* Tl₃Mn₂PaS₆ (space group C2/m, monoclinic): r²SCAN hole mass (at 5° from [101]) 1.0 m_e, hole mass (along b) 1.4 m_e, hole mass (at 5° from [10−1]) 6.5 m_e